Calculated properties

According to DFT (r2SCAN), Sc4MnRh5 (P4/mmm) has an average volume of scandium atoms by Bader partitioning of 10.0 Å³, an average volume of manganese atoms by Bader partitioning of 11.5 Å³ and an average volume of rhodium atoms by Bader partitioning of 21.8 Å³.

According to r2SCAN+U, NiSbF5 (P-1) has an average volume of nickel atoms by Bader partitioning of 9.0 Å³, an average volume of antimony atoms by Bader partitioning of 18.7 Å³ and an average volume of fluorine atoms by Bader partitioning of 13.8 Å³.

At the DFT (r2SCAN) level, V5CrRu2 (I4/mmm) shows an average volume of vanadium atoms by Bader partitioning of 10.9 Å³, an average volume of chromium atoms by Bader partitioning of 13.7 Å³ and an average volume of ruthenium atoms by Bader partitioning of 18.0 Å³.

At the DFT (r2SCAN) level, KAsO3 (P212121) shows an average volume of potassium atoms by Bader partitioning of 20.9 Å³, an average volume of arsenic atoms by Bader partitioning of 8.3 Å³ and an average volume of oxygen atoms by Bader partitioning of 18.8 Å³.

According to DFT (r2SCAN), Mg2Cu6Al5 (Pm-3) has an average volume of magnesium atoms by Bader partitioning of 6.0 Å³, an average volume of copper atoms by Bader partitioning of 19.9 Å³ and an average volume of aluminum atoms by Bader partitioning of 10.5 Å³.

At the r2SCAN+U level, O4 Pa1 Pu1 (#141) shows an average volume of protactinium atoms by Bader partitioning of 15.2 Å³, an average volume of plutonium atoms by Bader partitioning of 16.8 Å³ and an average volume of oxygen atoms by Bader partitioning of 12.3 Å³.

At the r2SCAN+rVV10 level, Pu1 Te2 (#129) shows an average volume of plutonium atoms by Bader partitioning of 22.2 Å³ and an average volume of tellurium atoms by Bader partitioning of 33.5 Å³.

According to DFT (r2SCAN), Ir2 Nb3 Ru1 (#65) has an average volume of niobium atoms by Bader partitioning of 12.9 Å³, an average volume of ruthenium atoms by Bader partitioning of 17.2 Å³ and an average volume of iridium atoms by Bader partitioning of 19.6 Å³.

At the r2SCAN+rVV10 level, Cs3 O4 (#43) shows an average volume of cesium atoms by Bader partitioning of 33.9 Å³ and an average volume of oxygen atoms by Bader partitioning of 15.5 Å³.

At the r2SCAN+U level, Np1 O4 Pa1 (#166) shows an average volume of protactinium atoms by Bader partitioning of 15.1 Å³, an average volume of neptunium atoms by Bader partitioning of 17.6 Å³ and an average volume of oxygen atoms by Bader partitioning of 12.6 Å³.

According to r2SCAN+rVV10, C11H15N3O4S (#2) has an average volume of carbon atoms by Bader partitioning of 9.6 Å³, an average volume of hydrogen atoms by Bader partitioning of 6.1 Å³, an average volume of oxygen atoms by Bader partitioning of 16.8 Å³, an average volume of nitrogen atoms by Bader partitioning of 11.0 Å³ and an average volume of sulfur atoms by Bader partitioning of 5.5 Å³.

According to DFT (r2SCAN), La1 Pd3 S4 (#223) has an average volume of lanthanum atoms by Bader partitioning of 19.1 Å³, an average volume of palladium atoms by Bader partitioning of 18.7 Å³ and an average volume of sulfur atoms by Bader partitioning of 19.9 Å³.

At the DFT (r2SCAN) level, Hg1 Li1 Np1 O5 (#15) shows an average volume of lithium atoms by Bader partitioning of 3.3 Å³, an average volume of mercury atoms by Bader partitioning of 23.2 Å³, an average volume of neptunium atoms by Bader partitioning of 13.3 Å³ and an average volume of oxygen atoms by Bader partitioning of 15.8 Å³.

According to r2SCAN+U, Ag3 Cd2 O6 Pu1 (#12) has an average volume of silver atoms by Bader partitioning of 22.6 Å³, an average volume of cadmium atoms by Bader partitioning of 14.4 Å³, an average volume of plutonium atoms by Bader partitioning of 14.8 Å³ and an average volume of oxygen atoms by Bader partitioning of 13.3 Å³.

According to r2SCAN+rVV10, I4 Sn1 Yb1 (#10) has an average volume of ytterbium atoms by Bader partitioning of 17.9 Å³, an average volume of tin atoms by Bader partitioning of 25.1 Å³ and an average volume of iodine atoms by Bader partitioning of 49.0 Å³.

According to r2SCAN+U, B2 Cr1 O6 Y1 (#148) has an average volume of yttrium atoms by Bader partitioning of 12.4 Å³, an average volume of chromium atoms by Bader partitioning of 7.7 Å³, an average volume of boron atoms by Bader partitioning of 1.5 Å³ and an average volume of oxygen atoms by Bader partitioning of 13.1 Å³.

According to DFT (r2SCAN), In1 Y3 Zn8 (#160) has an average volume of yttrium atoms by Bader partitioning of 16.7 Å³, an average volume of zinc atoms by Bader partitioning of 18.6 Å³ and an average volume of indium atoms by Bader partitioning of 24.1 Å³.

At the DFT (r2SCAN) level, Al4 Ir5 Ti1 (#123) shows an average volume of titanium atoms by Bader partitioning of 9.1 Å³, an average volume of iridium atoms by Bader partitioning of 22.3 Å³ and an average volume of aluminum atoms by Bader partitioning of 4.1 Å³.

At the DFT (r2SCAN) level, La2MnAl3 (R-3m) shows an average volume of lanthanum atoms by Bader partitioning of 23.7 Å³, an average volume of manganese atoms by Bader partitioning of 20.2 Å³ and an average volume of aluminum atoms by Bader partitioning of 22.2 Å³.

At the r2SCAN+rVV10 level, GaSeBr7 (Pc) shows an average volume of gallium atoms by Bader partitioning of 12.6 Å³, an average volume of selenium atoms by Bader partitioning of 18.1 Å³ and an average volume of bromine atoms by Bader partitioning of 37.0 Å³.

At the DFT (r2SCAN) level, La3 Mg2 Pt3 (#193) shows an average volume of lanthanum atoms by Bader partitioning of 24.5 Å³, an average volume of magnesium atoms by Bader partitioning of 7.3 Å³ and an average volume of platinum atoms by Bader partitioning of 34.3 Å³.

According to DFT (r2SCAN), Gd5 Lu3 O12 (#24) has an average volume of gadolinium atoms by Bader partitioning of 15.2 Å³, an average volume of lutetium atoms by Bader partitioning of 12.5 Å³ and an average volume of oxygen atoms by Bader partitioning of 15.6 Å³.

At the r2SCAN+rVV10 level, C4H12CaO10 (P-1) shows an average volume of calcium atoms by Bader partitioning of 11.6 Å³, an average volume of hydrogen atoms by Bader partitioning of 2.5 Å³, an average volume of carbon atoms by Bader partitioning of 5.5 Å³ and an average volume of oxygen atoms by Bader partitioning of 16.4 Å³.

At the DFT (r2SCAN) level, Ga1 La2 Mg1 N1 (#123) shows an average volume of lanthanum atoms by Bader partitioning of 23.9 Å³, an average volume of magnesium atoms by Bader partitioning of 8.4 Å³, an average volume of gallium atoms by Bader partitioning of 39.8 Å³ and an average volume of nitrogen atoms by Bader partitioning of 17.8 Å³.